Calculated properties

formula, space group, functional, colour CIELAB (L*), colour CIELAB (a*), colour CIELAB (b*), colour CIELAB (C*)
Mg3Ag2Zn4, C2/m, r2SCAN meta-GGA, 89, 1, -3, 3
monoclinic Mg6In5Sb, "P2/m, monoclinic", r2SCAN meta-GGA, 91, -1, -1, 2
orthorhombic Ba2Pt8As, "Amm2, orthorhombic", r2SCAN meta-GGA, 80, 1, 4, 4
SrPdAuAl2, P4/nmm, r2SCAN meta-GGA, 88, -2, 5, 5
cubic CoIrCuSi, "F-43m, cubic", r2SCAN meta-GGA, 78, 2, 7, 7
ScTiAl2, P4/mmm, r2SCAN meta-GGA, 77, 0.00, 4, 4
orthorhombic YRuSn2, "Cmcm, orthorhombic", r2SCAN meta-GGA, 74, -1, -2, 2
cubic Co8RhS8, "Fm-3m, cubic", r2SCAN meta-GGA, 81, -3, -2, 3
monoclinic Y8PdGa2, "C2/m, monoclinic", r2SCAN meta-GGA, 78, 1, 6, 6
orthorhombic Ca2Pt5Be4, "Fmmm, orthorhombic", r2SCAN meta-GGA, 84, -1, 5, 5
hexagonal VMoSe2S2, "P-6m2, hexagonal", r2SCAN+rVV10, 70, 1, 2, 2
Ir2ZnSi, Fm-3m, r2SCAN meta-GGA, 73, 1, 3, 3
tetragonal Nb3Ru4Al, "P4/mmm, tetragonal", r2SCAN meta-GGA, 79, -1, -3, 3
orthorhombic URuH5, "Immm, orthorhombic", r2SCAN meta-GGA, 60, 12, 0.00, 12
orthorhombic CdBi2, "Pnnm, orthorhombic", r2SCAN+rVV10, 85, -1, 6, 6
La2Ni5Zn5, Pmmm, r2SCAN meta-GGA, 80, 1, 4, 4
tetragonal TiV2Ir9, "P4/mmm, tetragonal", r2SCAN meta-GGA, 85, 1, -3, 3
monoclinic NiIrCu2, "C2/m, monoclinic", r2SCAN meta-GGA, 84, 0.00, 3, 3
Ta3Ru2Pt, Cmmm, r2SCAN meta-GGA, 79, -1, -2, 3
orthorhombic SrGa2Al, "Pnma, orthorhombic", r2SCAN meta-GGA, 79, -2, -2, 3
hexagonal BaAlSn, "P-6m2, hexagonal", r2SCAN meta-GGA, 71, 0.00, 8, 8
orthorhombic YScZr2, "Amm2, orthorhombic", r2SCAN meta-GGA, 82, -1, 1, 1
tetragonal NbMnAu2, "P4/mmm, tetragonal", r2SCAN meta-GGA, 81, -1, 6, 6
orthorhombic Ti2Ta2NbB6, "Cmmm, orthorhombic", r2SCAN meta-GGA, 75, 2, 4, 4
tetragonal perovskite SrNbO3, "I4/mcm, tetragonal", r2SCAN meta-GGA, 60, 50, 66, 83
TiTaN2, P4/mmm, r2SCAN meta-GGA, 95, 0.00, 8, 8
tetragonal Pd7SnSe2, "I4/mmm, tetragonal", r2SCAN meta-GGA, 77, 3, 5, 6
Hf3Zr3AlSb2, P-62m, r2SCAN meta-GGA, 78, -1, 11, 11
CuAgAu2, Pmm2, r2SCAN meta-GGA, 85, 3, 8, 9
orthorhombic ScPtIn4, "Cmcm, orthorhombic", r2SCAN meta-GGA, 84, 0.00, 0.00, 0.00
tetragonal LaPtAl2Si, "I4mm, tetragonal", r2SCAN meta-GGA, 78, -1, 1, 2
tetragonal Pd9ZnIn2, "P4/mmm, tetragonal", r2SCAN meta-GGA, 85, -1, 6, 6